compound	symmetry	method	remark	ΔE_mix vs. Ia-3 Si and Ia-3 Ge [meV/atom]
SiGe	Iba2	r²SCAN	doubtful	16.01